Calculated properties

Within r2SCAN+rVV10, Cs2BaUSe4 (cesium barium uranium selenide) (space group P2/m) is found to have an energy above hull of 0.0 meV/atom, a cohesive energy of 4.35 eV/atom, a density of 5.44 g/cm³ and a formation energy with spin-orbit coupling of -1.778 eV/atom.
lithium titanium phosphate (space group R-3c) was studied in DFT-r2SCAN, where its electron density of states mass equals 15 m_e, its effective density of conduction states at 300 K equals 1.5e+21 per cm³, its distance to the next conduction band equals 0.00 eV, its hole mass equals 2.0 m_e, its hole density of states mass equals 2.4 m_e and its effective density of valence states at 300 K equals 9.3e+19 per cm³.